Simulation summary

| formula | symmetry | method | remark | result |
|---|---|---|---|---|
| Lu2MnSe4 | #227 | r2SCAN+rVV10 | - | mean Bader effective charge Q_B of Lu 1.92 e; mean Bader effective charge Q_B of Mn 1.19 e; mean Bader effective charge Q_B of Se -1.26 e |
| BaMn2N3 | #63 | r2SCAN | metallic, and in good metals electrons carry most of the heat | Pugh ratio (K/G) 2.90; longitudinal wave velocity 4.00 km/s; transverse sound velocity 1.95 km/s; average elastic wave velocity v_m 2.19 km/s; Θ_D 261 K; minimum lattice thermal conductivity κ_min 0.70 W m⁻¹ K⁻¹ |
| Yb2SnGe2 | P4/mbm | r2SCAN | - | mean interband ε″ (800–2500 nm) 41 |
| ScPd9Ag2 | #123 | r2SCAN | - | σ_abs/V for a small spherical nanoparticle in water at λ = 400–700 nm 17 μm²/μm³; σ_abs/V for a small spherical nanoparticle in water at λ = 700–1350 nm 4.4 μm²/μm³ |
| FeNi12Rh5 | #65 | r2SCAN | - | mean atomic volume 11.7 Å^3/atom |
| LaCuGa2Al4 | P4/mmm | r2SCAN | - | real permittivity ε′ at 633 nm 1.5; ε_2 at 633 nm 22 |
| ScHf2Pd4Ge4 | #71 | r2SCAN | - | calculated E_g^SOC 0.00 eV |
| KHgOCl | Pmma | r2SCAN+rVV10 | - | mean Bader effective charge Q_B of K 0.86 e; mean Bader effective charge Q_B of Hg 0.92 e; mean Bader effective charge Q_B of O -0.99 e; mean Bader effective charge Q_B of Cl -0.78 e |